ordered ScSb₀.₅P₀.₅ in R3̄m was studied in r2SCAN meta-GGA, where its Sc–P nearest-neighbor distance equals 2.69 Å and its Sc–Sb nearest-neighbor distance equals 2.91 Å. MgScSe₂ in R3̄m was studied in r2SCAN meta-GGA, where its Mg–Se nearest-neighbor distance equals 2.71 Å and its Sc–Se nearest-neighbor distance equals 2.76 Å. Within r2SCAN meta-GGA, Fe₄MnSi₂V in R3̄m is found to have a V–Fe nearest-neighbor distance of 2.35 Å, a Fe–Si nearest-neighbor distance of 2.38 Å and a Mn–Fe nearest-neighbor distance of 2.43 Å. Within r2SCAN meta-GGA, AlRuZn₂ in Immm is found to have a Ru–Al nearest-neighbor distance of 2.54 Å and a NN Zn–Zn separation of 2.54 Å. Within r2SCAN+rVV10, Bi₂Ca₂Mg in Ibam is found to have a Mg–Bi nearest-neighbor distance of 2.90 Å and a Ca–Bi nearest-neighbor distance of 3.20 Å. LaPdRhSn₂ in P2₁/m was studied in r2SCAN meta-GGA, where its Rh–Sn nearest-neighbor distance equals 2.57 Å, its Pd–Sn nearest-neighbor distance equals 2.67 Å and its La–Pd nearest-neighbor distance equals 3.21 Å. Within r2SCAN meta-GGA, FeMgRh₄Zn₂ in P4/mmm is found to have a Fe–Rh nearest-neighbor distance of 2.57 Å, a Rh–Zn nearest-neighbor distance of 2.57 Å and a Mg–Rh nearest-neighbor distance of 2.63 Å. Co₄Mn in I4/m was studied in r2SCAN meta-GGA, where its NN Co–Co separation equals 2.41 Å and its Mn–Co nearest-neighbor distance equals 2.51 Å.